Computed values

crystal	case	theory	remark	result
polar orthorhombic (Pca21) ZrO2 with C on 3.12% of the cation sites	stress-free, one quasi-random Zr31CO64 cell, single domain, axis 1 the long one and 3 along the polarization as counted from fluorite	DFT (r2SCAN)	not checked against measurements	C11 334 GPa; C22 365 GPa; C33 371 GPa; C23 123 GPa; C13 102 GPa; C12 126 GPa
wurtzite AlN co-doped with Mg on 4.17% of cation sites and O on 4.17% of anion sites	zero stress, single Al46Mg2N46O2 SQS, monodomain state	DFT (r2SCAN)	not checked against measurements	C11 393 GPa; C12 136 GPa; C13 106 GPa; C33 364 GPa; C44 119 GPa